Calculated properties

formula & space group & theory & ⟨V$_{Bader}$⟩(Th) [Å^3] & ⟨V$_{Bader}$⟩(C) [Å^3] & ⟨V$_{Bader}$⟩(Br) [Å^3] \\
\hline
Th$_{2}$CBr$_{3}$ & C2/m, #12 & r2SCAN+rVV10 & 22.9 & 17.9 & 35.1 \\